compound & symmetry & case & method & remark & IP [eV] \\
\hline
(110) AgI surface & #225 & slab thickness = 12.7 Å & PBE0@PBE & - & 6.3 \\
(100) Ta$_2$O$_5$ surface & #65 & slab thickness = 3.9 Å & r2SCAN & - & 7.1 \\
(100) InAl$_2$P$_3$ surface & #36 & slab thickness = 12.0 Å & PBE & - & 5.7 \\
r-BN & - & ultrathin sheet, 5L & MS2 & doubtful & 5.4 \\
(11$\bar{2}$0) wurtzite BeO surface & #186 & slab thickness = 8.1 Å & PW91 & - & 7.4 \\
ScGeSbTe4 & R3m & sheet, 1 layer & RPBE & doubtful & 4.7 \\
HfSn$_2$Se$_6$ & #12 & ultrathin sheet, thickness 1 layer & LDA & - & 6.1 \\
BiInSb2Te6 & Cm & sheet, 1 layer & PBE+D3(BJ) & doubtful & 5.1 \\